Simulation summary

DFT (r2SCAN) run on NbTaHfC2 (No. 5) finished: electronic DOS in a window of about ±0.4 eV centered on the Fermi energy = 0.304 states/eV per atom, frequency of the highest optical mode at Γ in the computed cell = 692.1 cm⁻¹, mixing energy relative to HfNb2C2 and HfTa2C2 in the Immm structure = -1.502 meV/atom
DFT (r2SCAN) run on rutile RuO2 finished: electronic DOS in a window of about ±0.4 eV centered on the Fermi energy = 0.602 states/eV per atom
DFT (r2SCAN) run on RhP2 (No. 14), cell parameters taken from AgP2 finished: electronic DOS in a window of about ±0.4 eV centered on the Fermi energy = 0.567 states/eV per atom
DFT (r2SCAN) run on SrYPt2Zn (F222) finished: electronic DOS in a window of about ±0.4 eV centered on the Fermi energy = 0.493 states/eV per atom, frequency of the highest optical mode at Γ in the computed cell = 206.0 cm⁻¹
hybrid DFT (HSE06) run on AlWBa2O6 (No. 225) finished: electronic DOS in a window of about ±0.4 eV centered on the Fermi energy = 0.400 states/eV per atom
DFT (PBEsol) run on InZnY2 (No. 123) finished: electronic DOS in a window of about ±0.4 eV centered on the Fermi energy = 0.681 states/eV per atom
rVV10 run on NbWSi (Pnma) finished: electronic DOS in a window of about ±0.4 eV centered on the Fermi energy = 0.617 states/eV per atom
DFT (PBEsol) run on AlNi2Ta (No. 71) finished: electronic DOS in a window of about ±0.4 eV centered on the Fermi energy = 0.618 states/eV per atom, frequency of the highest optical mode at Γ in the computed cell = 315.4 cm⁻¹
TPSS run on Co2V3Zr (No. 42) finished: electronic DOS in a window of about ±0.4 eV centered on the Fermi energy = 1.218 states/eV per atom
hybrid DFT (HSE06) run on In2CdPd9 (No. 164) finished: electronic DOS in a window of about ±0.4 eV centered on the Fermi energy = 0.575 states/eV per atom, frequency of the highest optical mode at Γ in the computed cell = 193.2 cm⁻¹, mixing energy relative to Pd3In and Pd3Cd in the Pm-3m structure = -1.478 meV/atom
WC run on Ni2PtCoN (No. 123) (remark: not the ground state) finished: electronic DOS in a window of about ±0.4 eV centered on the Fermi energy = 1.423 states/eV per atom, maximum spin magnetic moment on a single atom = 1.214 μ_B
DFT (PBEsol) run on Co2LuGe2 (No. 69) finished: electronic DOS in a window of about ±0.4 eV centered on the Fermi energy = 0.650 states/eV per atom
DFT (r2SCAN) run on Ni3CoSi8 (No. 221), -0.75% strain applied along the [110] axis finished: electronic DOS in a window of about ±0.4 eV centered on the Fermi energy = 0.139 states/eV per atom, ΔE vs. the undeformed cell = 0.429 meV/atom, axial stress under uniaxial loading (tensile positive) = -1.567 GPa
r²SCAN+SOC run on ZnSc2Cd (No. 123) finished: electronic DOS in a window of about ±0.4 eV centered on the Fermi energy = 0.749 states/eV per atom
r²SCAN+rVV10 run on NiIrCo3 (No. 8) finished: electronic DOS in a window of about ±0.4 eV centered on the Fermi energy = 0.871 states/eV per atom, spin polarization around the Fermi energy = -59.12 %, maximum spin magnetic moment on a single atom = 2.028 μ_B
hybrid DFT (HSE06) run on Al6WMoTi4 (No. 12) finished: electronic DOS in a window of about ±0.4 eV centered on the Fermi energy = 0.480 states/eV per atom